DFT results

1. GaNd3Te2 (Immm): HSE06 volume 30.8 Å³ per atom